First-principles data

We ran r²SCAN on Pb₃F₅I in Cmc2₁ (strained +1.2% in shear between [010] and [100]) and found that its directionally averaged hole effective mass (harmonic mean) is 1.611 mₑ, its E(ε) − E(0) is -0.010 meV per atom and its shear component of the stress tensor is 0.030 GPa.